First-principles data

At the r2SCAN meta-GGA level, RbCl₂F₈ (space group C2/m) shows an energy above the convex hull of 46 meV per atom, a cohesive energy per atom of 2.04 eV/atom and a density of 2.94 g/cm³.

At the r2SCAN with HSE06 band edges level, Y vacancy in double perovskite Ba2YSbO6 (space group Fm-3m) shows an emission linewidth at 300 K for electron capture by the -2 charge state of 0.63 eV.